formula	system	method	remark	Bader charge of the attacked Ga [e]	Bader charge of the leaving O [e]	Bader charge of the molecule's N [e]	Bader charge of the transferred H [e]
vitreous InGaZnO4	reaction Ga-O + NH3 → Ga-NH2 + H-O of one molecule with one Ga-O bond, one low-TS site: 1.91 Å Ga–O bond, target Ga with 5 O nearest neighbours, departing O with 2 Ga and 1 In nearest neighbours at angles of 104° and 105° to the bond, after reaction (product)	r2SCAN+rVV10	a learned potential made the glass; other bonds change too	1.92	-1.31	-1.31	0.62